First-principles data

Compound, Theory, Remark, Migration barrier of the Ni_Al–V_Al complex in the [001] direction [eV], Migration barrier of the Ni_Al–V_Al complex in the [12̄0] direction [eV], Migration activation energy E_m of interstitial(cy) Ni parallel to [001] [eV], Migration activation energy E_m of interstitial(cy) Ni parallel to [12̄0] [eV]
GB diffusion of Ni in the Σ5 (210)[001] symmetric tilt GB of fcc Al, DFT-PBEsol, the same calculation in r2SCAN missed its lab check, 0.89, 1.02, 1.07, 1.15